crystal, system, method, remark, "transition-state energy for polarization switching, relative to the initial polar state [meV per formula unit]"
HfO2 (polar orthorhombic Pca2₁) doped with Y on 12.5% of the cation sublattice and charge-balanced by vacancies on 3.12% of O sites, "(001) film, in-plane biaxial strain -2%, a single quasi-random Hf28Y4O62 configuration, best (lowest) unconstrained path found for reversing P in 32 f.u.", DFT-PBEsol, not checked against measurements, 35.0
polar orthorhombic (Pca21) ZrO2 with Sc on 6.25% of the cation sites and V on 6.25% of the cation sites, "stress-free, one quasi-random Zr28Sc2V2O64 cell, lowest unconstrained path found for polarization reversal in 32 formula units", r2SCAN+rVV10, not checked against measurements, 6.6